First-principles data

transition-state theory on rev-vdW-DF2//r2SCAN+rVV10 predicts that the reaction [C5H7O2]* + MoO2Cl2 → Cl* + [C5H7O2]MoO2Cl* at a full inhibitor layer of acetylacetone (enol) (bound by Hacac + OH* → C5H7O2* + H2O; 0.7 per nm²) on SiOCH model surface of methylated a-SiO2 (2.8 Si-CH3/nm², 1.4 OH/nm²) (A = 1.45 nm², P = 10 Pa) (remark: not checked against measurements; from a constrained structure, not a true saddle; one patch of a glass that a learned potential made; the slab may have a lower form; with estimated vibrations) has a decadic logarithm of the rate coefficient in s⁻¹ for reaction out of the adsorbed state at 400 °C of -3.7.